According to rev-vdW-DF2, outward diffusion of F at the N-terminated ε-TaN(10-11) surface (the most weakly bound atom of an adsorbed layer of 4.8 F atoms/nm² (4 per cell), with the others left on the surface, from its most stable site up to 2.15 Å deep to that on the surface) (remark: not checked against measurements; metastable, as a structure with a displaced host atom lies lower; the saddle leads to a state with a displaced host atom; not the effective barrier, as the route passes a lower minimum that would trap the atom) has an energy of the saddle point relative to the starting site, without zero-point energy of 0.77 eV. At the RPBE on rescaled rev-vdW-DF2 geometries level, outward diffusion of O at the Si-terminated tetragonal MoSi2(112) surface (the most weakly bound atom of an adsorbed layer of 9.7 O atoms/nm² (8 per cell), with the others left on the surface, from its most stable site 2.15 to 4.3 Å deep to that up to 2.15 Å deep) (remark: not checked against measurements; the layer reconstructs the surface, and other reconstructions may be lower; a lower minimum on the inner side makes the barrier from there higher; not the effective barrier, as the route passes a lower minimum that would trap the atom) shows an energy of the saddle point relative to the starting site, without zero-point energy of 0.52 eV. At the r²SCAN+rVV10 on rescaled rev-vdW-DF2 geometries level, inward diffusion of B at the Si-terminated C49-TiSi2(021) surface (axes a < c < b, 1.2 B atoms/nm², from its most stable site up to 2.37 Å deep to that 2.37 to 4.73 Å deep) (remark: not checked against measurements; the real surface would probably be partly covered by its own adatoms; metastable, as a structure with a displaced host atom lies lower; the saddle leads to a state with a displaced host atom; not the effective barrier, as the route passes a lower minimum that would trap the atom) shows an energy of the saddle point relative to the starting site, without zero-point energy of 1.12 eV.